La₅RuSn₂, slab model of the (010) surface, film thickness ~12 Å, plane indexed on the ordered lattice
functional: SG4
work function: 2.8 eV

Rh₂InP (Pmmn), (100) face, 5.3-Å-thick slab
functional: r2SCAN
work function: 4.7 eV

PrAgSb₂ (P4/nmm), (100) face, 4.3-Å-thick slab
functional: optB86b-vdW+U+SOC
work function: 4.1 eV

Fe₅Si (P4/mmm), (110) face, 7.9-Å-thick slab
functional: HSE06
work function: 4.6 eV

ZrTiAs₂ (P3̄m1), (112̄0) face, 5.5-Å-thick slab
functional: PBEsol
work function: 4.2 eV

TaRu2 (I41/amd), (001) surface, 18.0 Å film
functional: WC
work function: 4.6 eV

Hf₂AlN (R3̄m), (112̄0) face, 4.7-Å-thick slab
functional: SOGGA
work function: 3.5 eV

LaPdGe₂Si (I4mm), (100) face, 8.9-Å-thick slab
functional: rev-vdW-DF2
work function: 4.0 eV